DFT results

According to ωB97M-V/SMD//B3LYP-D4, Si-Si bond oxidation by H$_2$O$_2$ in water (silicon cluster model SiH$_2$(SiH$_3$)-SiH$_3$) (1 further explicit water, etchant at 1 mol/L, multistep oxidation) (remark: this method missed its lab check) has an E$_{el}$(reactant complex) − E$_{el}$(separated reactants) of -15.0 kJ mol⁻¹, a TS1 electronic energy relative to the free reactants (Si-O bond forms) of 83.7 kJ mol⁻¹, a ΔE$_{INT}$ with the bond unbroken vs. separated reactants of 82.6 kJ mol⁻¹, an electronic energy of the second transition state relative to the separated reactants (Si-O forms, Si-Si breaks and O-O breaks) of 85.4 kJ/mol and an electronic energy ΔE of the product complex referenced to the free reactants of -514.7 kJ mol⁻¹.
According to r2SCAN+rVV10 on r2SCAN geometries, the recoil ejection of NH from the surface of a-Si$_2$N$_2$O (NH$_2$: 1.7 nm⁻², OH: 3.4 nm⁻², NH: 3.4 nm⁻²) (T = 0 K, supercell area 1.18 nm², outward normal recoil of the whole NH species, with its N atom 1.94 Å deeper than the topmost atom and 2 N–Si bonds to the surface) (remark: not checked against measurements; a learned potential made the glass) has a frozen-geometry removal energy E$_{rem}$ of neutral NH of 7.50 eV.